{"formula": "a-In-Ga-O (cation ratio In:Ga = 1:2)", "case": "Ga atom (bonded to 5 O; to 4 O without the defect; 2.37 Å from the defect) at an O vacancy (charge +2; the missing O was bonded to 1 In and 2 Ga; nearest metals In at 2.1 Å, Ga at 2.2 Å, Ga at 2.4 Å, Ga at 3.0 Å and Ga at 3.7 Å)", "xc": "r²SCAN", "remark": "such values missed their lab check; a learned potential made the glass; includes a lasting rearrangement of the glass; the sign means little, as η is near 1", "quadrupole coupling C_Q of ⁷¹Ga [MHz]": 26.0, "field-gradient asymmetry η": 0.98}
{"formula": "amorphous Ga-Zn oxide (Ga:Zn = 1:1)", "case": "Ga atom (bonded to 6 O at 1.92 to 2.27 Å), defect-free, quenched sample 7", "xc": "LAK on r²SCAN geometries", "remark": "such values missed their lab check; a learned potential made the glass", "quadrupole coupling C_Q of ⁷¹Ga [MHz]": 13.7}
{"formula": "amorphous Ga-Zn oxide (Ga:Zn = 2:1)", "case": "Ga atom (bonded to 4 O; 3.52 Å from the defect) at interstitial H (charge +1; as a hydroxyl; nearest metals Ga at 2.5 Å, Zn at 2.6 Å, Ga at 3.2 Å, Zn at 3.3 Å and Ga at 3.3 Å)", "xc": "r²SCAN", "remark": "such values missed their lab check; a learned potential made the glass; includes a lasting rearrangement of the glass", "quadrupole coupling C_Q of ⁷¹Ga [MHz]": 13.2, "field-gradient asymmetry η": 0.10}
{"formula": "amorphous In-Ga oxide (In:Ga = 1:5)", "case": "Ga atom (bonded to 4 O; 3.20 Å from the defect) at interstitial H (charge -1; as a hydroxyl; nearest metals Ga at 2.6 Å, Ga at 2.6 Å, Ga at 2.7 Å, Ga at 2.8 Å and Ga at 3.0 Å)", "xc": "HSE06 on r²SCAN geometries", "remark": "such values missed their lab check; a learned potential made the glass; metals trap two of the electrons, and in HSE06 such forms are almost never as stable as charge +1; includes a lasting rearrangement of the glass", "quadrupole coupling C_Q of ⁷¹Ga [MHz]": -17.0}
{"formula": "a-InGaZnO (In:Ga:Zn = 1:4:1)", "case": "Ga atom (bonded to 5 O; 3.31 Å from the defect) at interstitial H (charge -1; as a hydroxyl; nearest metals Zn at 2.7 Å, In at 2.7 Å, In at 3.1 Å, Zn at 3.2 Å and Ga at 3.3 Å)", "xc": "LAK on r²SCAN geometries", "remark": "such values missed their lab check; a learned potential made the glass; metals trap two of the electrons, and in HSE06 such forms are almost never as stable as charge +1", "quadrupole coupling C_Q of ⁷¹Ga [MHz]": 9.5}
{"formula": "a-InGaZnO (In:Ga:Zn = 2:3:1)", "case": "Ga atom (bonded to 4 O; 3.35 Å from the defect) at interstitial H (charge -1; as a hydroxyl; nearest metals Zn at 2.4 Å, Zn at 2.5 Å, In at 2.6 Å, Ga at 2.9 Å and Ga at 3.3 Å)", "xc": "r²SCAN", "remark": "such values missed their lab check; a learned potential made the glass; metals trap two of the electrons, and in HSE06 such forms are almost never as stable as charge +1; includes a lasting rearrangement of the glass", "quadrupole coupling C_Q of ⁷¹Ga [MHz]": 8.5, "field-gradient asymmetry η": 0.70}
{"formula": "a-InGaZnO (In:Ga:Zn = 1:3:2)", "case": "Ga atom (bonded to 4 O; 3.96 Å from the defect) at interstitial H (charge +1; as a hydroxyl; nearest metals Zn at 2.4 Å, In at 2.5 Å, Zn at 2.6 Å, Ga at 2.8 Å and Zn at 3.5 Å)", "xc": "r²SCAN", "remark": "such values missed their lab check; a learned potential made the glass", "quadrupole coupling C_Q of ⁷¹Ga [MHz]": 15.9, "field-gradient asymmetry η": 0.20}
{"formula": "a-Ga-Zn-O (cation ratio Ga:Zn = 5:1)", "case": "Ga atom (bonded to 4 O; 3.26 Å from the defect) at interstitial H (charge -1; as a hydroxyl; nearest metals Ga at 2.3 Å, Ga at 2.4 Å, Ga at 2.6 Å, Zn at 2.7 Å and Ga at 3.1 Å)", "xc": "HSE06 on r²SCAN geometries", "remark": "such values missed their lab check; a learned potential made the glass; metals trap two of the electrons", "quadrupole coupling C_Q of ⁷¹Ga [MHz]": 20.9}